Calculated properties

compound; space group; system; theory; remark; result; observed
GaLiNa2I4; I4/mmm, #139; -; GGA-PBEsol; -; min. optical phonon freq. at Γ (imag. as negative) -50.47 1/cm; -
In2SrI4; C2/m, #12; -; r²SCAN; -; CBM effective mass 0.43 m_e; -
Ca2Sr2I3Br5; Cm, #8; -; r2SCAN+D3(BJ); -; atomic volume 38.6 Å3/atom; -
ScCuOS; R-3m; -; HSE06; -; computed VBM–CBM gap 2.30 eV; -
Zr3Ta2; Fmmm, #69; -; GGA-PBEsol; -; E_f 0.09 eV/atom; -
gamma-TiCu; P4/nmm; +1.5% biaxial strain in the (110) plane; HSE06; -; "D(E) averaged from about 0.2 eV below to about 0.2 eV above E_F 0.462 states/eV per atom; ⟨v_F⟩ 4.698 10⁵ m/s; strain energy per atom 5.616 meV atom⁻¹; average in-plane normal stress (+ tensile, − compressive) 4.069 GPa"; -
Cd2Hg2Se3Te; Pm, #6; biaxially strained by +1.5% in the (100) plane, cell otherwise fixed; GGA-PBEsol; without LO-TO splitting; maximum zone-center phonon frequency (no LO-TO splitting) 177 1/cm; -
rhombohedral barium metatitanate; R3m, #160; -; HSE06; -; computed direct band gap 4.125 eV; BaTiO3 (P4mm): smallest direct gap 3.05 eV (298 K, optical absorption)
Pt3Ti3GeSi2; Imm2, #44; -; HSE12s; -; "harmonic average of the effective mass of holes over crystal directions 0.612 m_e; isotropic shear modulus μ (Hill approximation) 80.11 GPa; modulus of elasticity (Hill average) 210.2 GPa; isotropic Poisson ratio (VRH) 0.312; polycrystalline longitudinal sound velocity 5.579 km s⁻¹; transverse wave speed c_T in a polycrystalline solid 2.918 km s⁻¹"; -
AgAlSiTe4; I-4; -; PET-OMAD-S (machine-learned potential); -; atomic volume 29.6 Å3/atom; -
Al3Cu2Tb; P6/mmm, #191; -; PET-OMat-S (machine-learned potential); -; atomic volume 16.8 Å3/atom; -
ZnCuMgAu; F-43m, #216; constrained to the AuAgCuZn lattice; HSE06; -; "D(E) averaged from about 0.2 eV below to about 0.2 eV above E_F 0.224 states/eV per atom; ⟨v_F⟩ 14.71 10⁵ m/s"; -
Ga3AgSr2; Pmm2, #25; -; GGA-PBEsol; -; K_0 34 GPa; -
K2HSBr; P21/m, #11; -; GGA-PBEsol; -; "harmonic average of the effective mass of holes over crystal directions 1.697 m_e; isotropic shear modulus μ (Hill approximation) 6.31 GPa; modulus of elasticity (Hill average) 16.61 GPa; isotropic Poisson ratio (VRH) 0.317; polycrystalline longitudinal sound velocity 3.189 km s⁻¹"; -
Cd3Ti4; P6/mmm, #191; constrained to the Ti4In3 lattice; GGA-PBEsol; -; "D(E) averaged from about 0.2 eV below to about 0.2 eV above E_F 1.196 states/eV per atom; spin polarization near E_F -8.27 %; largest local magnetic moment (spin contribution) 0.478 μB"; -
InGa2AsSb2; Imm2, #44; +4.5% uniaxial deformation along [001]; N12; without LO-TO splitting; maximum zone-center phonon frequency (no LO-TO splitting) 223 1/cm; -
HfMoZrCN2; Cmcm; -; r²SCAN; -; atomic volume 11.5 Å3/atom; -
CaPbS2; C2/m; -; r²SCAN; -; E_f -1.55 eV/atom; -
LiCsSe; P4/nmm, #129; -; r²SCAN; -; E_f -1.39 eV/atom; -
AgCuSe4O10; P-1, #2; -; HSE06+D3(BJ); -; E_f -0.62 eV/atom; -
ZrTa2NbB4; Pmm2; -; rMGGAC; -; computed VBM–CBM gap 0.00 eV; -
WVGe2Si2; C2/m, #12; constrained to the TaWGe2Si2 lattice; GGA-PBEsol; -; "electron-phonon coupling strength λ 0.224; electron mean free path at 300 K 8.926 nm"; -
Mg2Zn3SSe4; R3m; -; HSE06; -; computed direct band gap 2.639 eV; -
NbGaBa2O6; Fm-3m, #225; -; HSE06; doubtful: it includes the strain energy of another functional's geometry; E_f -2.81 eV/atom; -
Ti3C2; R-3m, #166; -; LDA (VWN); -; computed VBM–CBM gap 0.00 eV; -
half-Heusler SnPdZr; -; biaxial ε_∥ = +1%, (111) plane; SCAN0; -; computed VBM–CBM gap 1.36 eV; -
Zn4HgSSe4; R3m, #160; -; PET-OMAD-S (machine-learned potential); -; atomic volume 22.9 Å3/atom; -
LiCu; Pm-3m, #221; constrained to the PdLi lattice; GW (G0W0 from PBEsol); -; "D(E) averaged from about 0.2 eV below to about 0.2 eV above E_F 0.312 states/eV per atom; ⟨v_F⟩ 9.103 10⁵ m/s"; -
Ga2NbTi3N2; P3m1, #156; -; SG4; -; E_f -1.21 eV/atom; -
Ga2Zr; P6/mmm, #191; -; GGA-PBEsol; -; min. optical phonon freq. at Γ (imag. as negative) 16.99 1/cm; -
BiSr2SbO6; R-3, #148; -; evGW0@r2SCAN; -; computed direct band gap 4.566 eV; -
GaAl4CuO8; R3m, #160; -; HSE06; -; min. optical phonon freq. at Γ (imag. as negative) 137.7 1/cm; -